With r²SCAN+rVV10, we obtain for the reaction NH2* + triazole → C2H2N3* + NH3 (triazole = 1,2,4-triazole) on amorphous Si3N4 surface with 4.3 NH2 nm⁻² and 4.3 NH nm⁻² (1.16 nm² cell) (remark: this method missed its lab check on barriers; a lower path may exist; its edge-sharing tetrahedra may be unusually reactive; one patch of a glass that a learned potential made; the slab has a lower form) a transition-state energy relative to the adsorbed state of 1.41 eV and a transition-state energy referenced to the reactants at infinite separation of 0.33 eV. With r²SCAN on HSE06 geometries, we obtain for V(O) in θ-Al2O3 (charge -1, spin 1/2, on the O site with 3 Al at a mean 1.79 Å, about Cs symmetry, nucleus: O with 3 Al at 1.75 to 1.90 Å, 1.9 Å from the atom with the most spin, mean of 2 alike) (remark: in a test radical the isotropic part was over 25% off the all-electron value) an a_iso(¹⁷O) of -42.6 MHz and a ¹⁷O dipolar hyperfine coupling T (A∥ = a_iso + 2T) of -3.47 MHz. With RPBE//rev-vdW-DF2, we obtain for O2 adsorbed on the Al/Co-terminated CoAl(110) surface (remark: the same calculation in rev-vdW-DF2 missed its lab check; some starts fell apart, so it may be short-lived) an E_ads (negative if bound) of -1.41 eV and a formation energy (reference species: H2O(g), H2(g)) of 3.31 eV. With scalar-relativistic PBE0, we obtain for an isolated pair of neutral Cd and Hg atoms (lowest electronic state found, relative to the separate atoms) (remark: not checked against measurements) an interaction energy at a separation of 0.9 Å of 503.5 eV, an interaction energy at a separation of 1 Å of 323.1 eV, an interaction energy at a separation of 1.1 Å of 210.4 eV, an interaction energy at a separation of 1.2 Å of 139.2 eV, an interaction energy at a separation of 1.3 Å of 93.06 eV and an interaction energy at a separation of 1.4 Å of 61.91 eV. Calculations on W on In's site next to a vacancy of In in InGaZnO4 (P2/m) (Ga and Zn ordered in rows, charge +1, spin 1/2, on the In site with 6 O at a mean 2.19 Å and the In site with 6 O at a mean 2.19 Å, about C1 symmetry, nucleus: W with 6 O at 1.80 to 2.17 Å, part of the defect, 5.23 Å from the atom with the most spin) with PBEsol on HSE06 geometries (remark: transition-metal guests' couplings missed their lab check; the PAW potential made test molecules' isotropic parts too large; the isotropic part lacks core polarization) yield a ¹⁸³W Fermi contact coupling a_iso of -0.03 MHz. Calculations on the reaction SiCl2(g) → SiCl2* (addition to dangling bonds; the Si atom bridges the two sites) at neighbouring atoms of two dimers in one row (bare Ge and bare Ge) on clean (001) surface of silicon with 2×1 periodicity (2.36 nm² cell) with r²SCAN+rVV10 (remark: a state with two lone dangling bonds may have a lower, spin-polarized form) yield a d(Si–Ge) in the product (shorter of the two new bonds) of 2.44 Å and a r(Si-Ge) of the longer of the two newly formed bonds in the final state of 2.46 Å. Calculations on scission of surface-bound CHCHCCH into surface-bound CHCHC and CH on the Al termination of θ-CuAl2(001) with harmonic transition-state theory on optB88-vdW//rev-vdW-DF2 (remark: the same calculation in rev-vdW-DF2 missed its lab check on barriers) yield a log10 of the forward rate constant in s⁻¹ at 200 °C of 0.4, a log10 of the forward rate constant in s⁻¹ at 300 °C of 2.5, a log10 of the forward rate constant in s⁻¹ at 400 °C of 4.0 and a log10 of the reverse reaction rate per site in s⁻¹ at unit coverages and 300 °C of -2.1. With r2SCAN, we obtain for RuAl (Pm-3m, cubic) (under a constant hydrostatic tension of 2 GPa, in tension along [111], other stresses relaxed, stress and strain counted from the hydrostatic state) (remark: run without spin, though a magnetic state lies lower at the highest stress) a stiffness of the softest long-wavelength acoustic mode at a tensile strain of 10% of 54.2 GPa and a stiffness of the softest long-wavelength acoustic mode at a tensile strain of 12.5% of 38.4 GPa. Calculations on the YCl + Cl⁺ + 2e⁻ channel in the electron ionization of gas-phase YCl2 with PBE0-D3(BJ)//ωB97X-D3(BJ) (remark: not checked against measurements) yield a thermodynamic threshold (T = 0 K) of 18.07 eV. Calculations on the gas-phase dissociative electron attachment e⁻ + SiH2(OtBu) → SiH2 + OtBu⁻ with r²SCAN-D4//ωB97X-D3(BJ) (remark: not checked against measurements) yield a thermodynamic threshold (T = 0 K) of 2.20 eV. Calculations on a free-standing (111) slab of polar orthorhombic (Pca21) Hf0.5Zr0.5O2 with 4 cation layers (polar axis c, Hf and Zr in alternate planes, 1×2 cell, with 1 × (O²⁻ added on the positive face and O²⁻ taken off on the negative face) per 91 Å² cell) with PBEsol on r²SCAN+rVV10 geometries (remark: not checked against measurements) yield a surface energy γ (mean of both faces) of 1.3 J/m2, an E − E(bulk monoclinic P21/c) of 511.1 meV per cation, an E_rel of the parent crystal (reference: bulk monoclinic P21/c) of 55.2 meV per cation, a reaction energy per pair of charges placed on the surfaces, relative to the clean slab (negative if favourable) of -0.388 eV and a vacuum level (VL) offset of the +P face with respect to the −P face of 0.16 eV. Calculations on F(O) in cubic In2O3 (charge +1, atom: In with 5 O at 2.12 to 2.17 Å and 1 F at 2.29 Å, 2.3 Å from the defect) with r2SCAN yield a ground-state Bader charge of In of 1.95 e and a Bader charge difference Δq of In (defective minus pristine crystal) of 0.01 e. With optB88-vdW//rev-vdW-DF2, we obtain for the reaction Ru(CH2CHCH2)2(cod)(g) + 3/2 (CH3)3CNH2(g) → Ru(s) + 37/6 CH3CHCH2(g) + 3/2 HCN(g) (cod: 1,5-cyclooctadiene) (remark: this method missed its lab check, putting depositions too far uphill) a reaction energy (electronic) of 3.52 eV, a Gibbs reaction energy at 200 °C, all gases at 1 bar each of -1.94 eV, a Gibbs reaction energy at 300 °C, all gases at 1 bar each of -2.97 eV and a Gibbs reaction energy at 400 °C, all gases at 1 bar each of -3.99 eV. Calculations on an O atom (bonded to 2 Ga and 2 Zn; 3.39 Å from the defect) (the lower in shift of 2 such) at an O vacancy holding one H (charge -1; as H on metal; the missing O was bonded to 2 Ga and 1 Zn; nearest metals Ga at 1.6 Å, Ga at 1.7 Å, Zn at 2.1 Å, Zn at 2.6 Å and Zn at 3.5 Å) in amorphous Ga-Zn oxide (Ga:Zn = 1:2) with r2SCAN (remark: not checked against measurements; a learned potential made the glass; metals trap two of the electrons, and in HSE06 such forms are almost never as stable as charge +1; without the cell's charged background, about 0.2 eV higher per unit of positive charge; with the core hole its sign may differ) yield an O 1s binding energy shift in the initial-state approximation, relative to the O mean in the pristine film of -0.18 eV and an O 1s BE shift (initial state only, same atom, defective minus pristine) of -0.19 eV. With harmonic transition-state theory on r²SCAN+rVV10//rev-vdW-DF2, we obtain for the reaction Ir(EtCp)(cod)* → Ir(cyclo[CCH2CH2CHCHCH2CH2CH])(EtCp)* + H* on Ir(111) precovered with 7.4 O per nm² (1.61 nm² cell, cod: 1,5-cyclooctadiene) (remark: the same calculation in rev-vdW-DF2 missed its lab check on clean surfaces' barriers; any barrier to entering the layer is left out; may be too fast, as any rise to the separated fragments isn't counted) a log10 γ (reaction probability per gas-phase collision with the surface, no blocking by the layer, 300 °C) of -0.1. Calculations on the gas-phase dissociation Rh(EtCp)(CO) → Rh(CO) + EtCp with ωB97M-V//ωB97X-D3(BJ) (remark: not checked against measurements; a ground state's spin is unsure) yield an energy required to break the bond at T = 0 K of 2.86 eV. With ωB97M-V//ωB97X-D3(BJ), we obtain for the gas-phase dissociation CoCl2(NMe3)⁺ (in loosely held pieces) → CoCl(NMe3) + Cl⁺ (remark: not checked against measurements; a ground state's spin is unsure) a D(0 K) of 7.93 eV. Calculations on Pca2_1 ZrO2:(Gd,Si) with 12.5% Gd and 6.25% Si on the cation sublattice and 3.12% charge-compensating V_O on the O sublattice (stress-free, one quasi-random Zr26Gd4Si2O62 cell, uniform polarization reversal with oxygen crossing the cation planes, through Pbcm) with HSE06 on r²SCAN+rVV10 geometries (remark: not checked against measurements; the polar phase is strongly distorted) yield a polarisation switching barrier of 195.1 meV per formula unit. With HSE06-D3//r²SCAN+rVV10, we obtain for acetic acid adsorbed on a free monolayer of WS2 (coverage 0.72 per nm², intact) (remark: not checked against measurements) an adsorption energy E_ads (negative = exothermic) of -0.40 eV. With LC-ωPBE-D3(BJ)/SMD//B3LYP-D4, we obtain for Si–H bond scission by F⁻(aq) in the silicon model cluster SiH2(SiH3)–H (3 further explicit waters, etchant at 1 mol/L, associative path) (remark: this method missed its lab check) a Δ‡G at 25 °C (greatest increase from the reactants or any preceding local minimum) of 118.6 kJ/mol and a log10 of the Eyring rate constant per bond (s⁻¹) at 25 °C and 1 M etchant of -8.0. With HISS, we obtain for H interstitial in 1:1:4 (In:Ga:Zn) amorphous In-Ga-Zn oxide (156-atom sample no. 6, Fermi level at the conduction band minimum, against ½H2) (remark: a learned potential made the glass; not checked against measurements) a formation energy of the energetically most favourable site, charge +1 of -0.83 eV, a formation energy at the energetically preferred site for net charge -1, taking only the hydride form for the -1 state of 0.29 eV and a formation energy of a hydroxyl with two nearby trapped electrons at the most stable site in charge state -1 of 0.41 eV. With transition-state theory on r²SCAN-D4//PBE0-D3(BJ), we obtain for the gas-phase reaction MoOCl3 + H2 → Mo(O)HCl2 + HCl (remark: not checked against measurements) a log10 of the pseudo-first-order rate coefficient (s⁻¹) at 200 °C under 100 Pa of the co-reactant of -7.3, a log10 of the pseudo-first-order rate coefficient (s⁻¹) at 300 °C under 100 Pa of the co-reactant of -5.3 and a log10 of the pseudo-first-order rate coefficient (s⁻¹) at 400 °C under 100 Pa of the co-reactant of -3.9. With PBEsol at r²SCAN's lattice, we obtain for C on O's site next to Si on Hf's site in monoclinic HfO2 (P21/c) (charge +3, at a 3-fold site of O, C1 symmetry) a shortest C–O bond length at the defect of 1.331 Å and an average distance between the defect Si atom and 2 neighboring O atoms of 1.747 Å. With transition-state theory with Eckart tunneling on ωB97M-V//ωB97X-D3(BJ), we obtain for the gas-phase oxidative addition MoBr4 + NH3 → MoH(NH2)Br4 (remark: this method missed its lab check on rates; needs a change of spin, so may be far slower; may be far slower at low pressure) a log10 of the per-collision reaction probability for the singlet pathway at 100 °C in the high-pressure limit of -29.0, a log10 of the per-collision reaction probability for the singlet pathway at 200 °C in the high-pressure limit of -23.8, a log10 of the per-collision reaction probability for the singlet pathway at 300 °C in the high-pressure limit of -20.4 and a log10 of the per-collision reaction probability for the singlet pathway at 400 °C in the high-pressure limit of -17.9. With PBE0-D3(BJ)/SMD//B3LYP-D4 with no outer waters and a literature proton hydration energy, we obtain for the aqueous-phase deprotonation reaction [Co(C2H3N3)(H2O)5]²⁺ → [Co(C2H2N3)(H2O)5]⁺ + H⁺ (ligand, in any protonation state: 1,2,4-triazole) (remark: the same calculation in ωB97M-V/SMD missed its lab check; the method's mean absolute error on like measurements is 4.1 log units) an acid dissociation constant (pKa) at 25 °C of 8.2. With r²SCAN+rVV10, we obtain for the etch step H2O2(g) → H2O (near the surface, with no covalent bond to it) + O (on the site's own Si and its neighbour Si), with the surface's Si-Si (the named bond) parted (the first reaction of H2O2 near the Si-Si dimer bond of (*Ge)(*Si)(*SiH)SiH; Ge in place of one of the site's Si neighbours) on Si(100)-(2×1), with one H on each dimer atom (1.18 nm² cell) (remark: this method missed its lab check on barriers; another bond may react more easily) an intrinsic barrier from the adsorbed state of 0.74 eV, an energy of the TS referenced to the separated reactants of 0.49 eV, an Eb,rev of 5.91 eV and an overall activation barrier (maximum energy increase from any state to a subsequent one) of 0.74 eV. With HSE06, we obtain for the (Mg(Si)–P(Si)) defect complex in quartz (SiO2) (P3221, trigonal) (charge 0, spin 1/2, about C1 symmetry, nucleus: O with 1 Si at 1.65 Å and 1 Mg at 1.99 Å, with the most spin) (remark: HSE06, which gave the structure, may spread the hole too far) a p-projected spin magnetization within the atom's PAW sphere of 0.612 electrons. With r²SCAN + spin-orbit coupling + Boltzmann transport with a constant relaxation time, we obtain for Hg3NbF6 (P-31m, trigonal) (r2SCAN structure) (remark: the same calculation in r2SCAN missed its lab check on Hall coefficients for a constant mean free path; without dispersion, so weakly bound layers or chains may lie too far apart; the mean Hall coefficient's sign depends on the scattering that is assumed; may not be converged; so anisotropic that a polycrystal's value can lie far from the mean; numerically unsure, as it hardly conducts in one direction) a 295 K ordinary Hall coeff. (low field, B along a, − for electrons, + for holes) of 5.69 ×10⁻¹⁰ m³/C, an ordinary Hall coefficient R0 in the low-field limit (T = 295 K, H ∥ c, negative for electrons) of -2.08 ×10⁻¹⁰ m³/C and an ordinary RH at 295 K (low-field limit, directional average, negative if electron-like) of 3.10 ×10⁻¹⁰ m³/C. With ωB97X-D3(BJ), we obtain for gaseous CoH2(CH2CHCH2)(CO)2 (remark: a species has a lower, rearranged form) a net dipole moment of 1.82 D. Calculations on the gas-phase reaction SiH2(NEt2)2 → SiH2(NHEt)(NEt2) + C2H4 with r²SCAN-D4//PBE0-D3(BJ) (remark: not checked against measurements) yield a 298 K reaction enthalpy of 77.2 kJ/mol. With transition-state theory on optB88-vdW//r²SCAN+rVV10 (no better than guessing on published processes), we obtain for the initial uptake of tricarbonyl(2,3-dimethylbutadiene)ruthenium after the inhibitor aniline (100 Pa; a full layer wherever it stays) on clean Ru(0001) vs. SiOCH modelled as methylated a-SiO2 with 2.8 Si-CH3/nm² and 1.4 OH/nm² (precursor at 10 Pa) (remark: r2SCAN+rVV10 missed its lab check on sticking probabilities; first steps on ideal surfaces, not a film's selectivity; one patch of a glass that a learned potential made; the limits are for a further step that takes 1 s or no time; the slab may have a lower form; this approach missed its lab check on selectivity; uptake on Ru(0001) may be too high; uptake on SiOCH is rough) a lower limit of log10 of the uptake-rate ratio Ru(0001)/SiOCH at 250 °C of 9.7, a lower limit of log10 of the uptake-rate ratio Ru(0001)/SiOCH at 350 °C of 9.2, an upper bound for the uptake rate on Ru(0001) relative to that on SiOCH, as log10, at 250 °C of 11.5 and an upper bound for the uptake rate on Ru(0001) relative to that on SiOCH, as log10, at 350 °C of 11.7. With RPBE//r²SCAN+rVV10, we obtain for the reaction HF(g) → HF(surface, split or whole) on hydroxylated rutile SnO2(110), with 4.7 terminal OH and 4.7 bridging OH per nm², after adsorbing 4.7 HF per nm² (1.29 nm² cell) (remark: not checked against measurements; sensitive to the slab's thickness) a cumulative average reaction energy up to this coverage, starting from zero of -0.77 eV and a mean energy change of the reaction on going from 3.1 nm⁻² to this coverage of -0.88 eV.